- trigonal Ca3Ni2Zn2P4 (P-3m1, trigonal): r2SCAN plasma frequency ω_p 3.34 eV, root-mean-square Fermi velocity 4.76 ×10⁵ m/s, ρ_0 × λ 25.0 ×10⁻¹⁶ Ω m², minimum plasma energy ħω_p 0.24 eV, max. plasma freq. 4.09 eV, electrical resistivity times electron mean free path (ρ·λ) for transport along the best axis 16.7 ×10⁻¹⁶ Ω m²
- tetragonal BaYCuCoO5 (P4mm, tetragonal): r2SCAN+U Co quadrupolar coupling constant C_Q (absolute value) 189 MHz, maximum cobalt nuclear quadrupole resonance (NQR) frequency 40.5 MHz
- orthorhombic GeV2O4F2 (Pnma, orthorhombic): r2SCAN+U magnetic moment 0.00 μB per atom
- PdPt3Ge2 (Pmc21): r2SCAN average QTAIM atomic volume of Pd 15.8 Å^3, average QTAIM atomic volume of Pt 18.0 Å^3, average QTAIM atomic volume of Ge 11.7 Å^3
- tetragonal W3Mo4 (I4/mmm, tetragonal): r2SCAN computed E_gap with SO coupling 0.00 eV
- tetragonal Pt5Ge2 (P4/mmm, tetragonal): r2SCAN (remark: metallic, and in good metals electrons carry most of the heat) bulk modulus divided by modulus of rigidity 3.17, longitudinal speed of sound 4.26 km/s, shear wave velocity 2.01 km/s, average acoustic velocity 2.26 km/s, Debye characteristic temperature 269 K, theoretical minimum κ_L 0.73 W/m·K
- rhombohedral FrPt2Se3 (R-3m, rhombohedral): r2SCAN+rVV10 computed lowest direct bandgap 1.22 eV, computed E_gap with SO coupling 1.02 eV, computed minimum vertical band gap in the presence of SOC 1.02 eV
- hexagonal TlMo3Se3 (P6_3/m, hexagonal): r2SCAN Tl 6s orbital occupancy per atom 1.9, centroid of the occupied Tl 6s PDOS (E_F = 0) -5.93 eV, Tl 6p orbital occupancy per atom 0.9, Mo 4d orbital occupancy per atom 5.1, centroid of the occupied Mo 4d PDOS (E_F = 0) -3.18 eV, Se 4p orbital occupancy per atom 4.5
- CaMg2Au2 (I4/mmm): r2SCAN Au 5d orbital occupancy per atom 9.8, centroid of the occupied Au 5d PDOS (E_F = 0) -5.02 eV
- orthorhombic RbLaCdS3 (Cmcm, orthorhombic): r2SCAN+rVV10 enthalpy of formation -1.69 eV/atom
- PtIn3Ga (C2/m): r2SCAN worst-axis ρ_0λ 17.2 ×10⁻¹⁶ Ω m²
- orthorhombic W2Si (Fddd, orthorhombic): r2SCAN elastic constant C11 541 GPa, elastic constant C12 183 GPa, elastic constant C13 183 GPa, elastic constant C22 509 GPa, elastic constant C23 178 GPa, elastic constant C33 563 GPa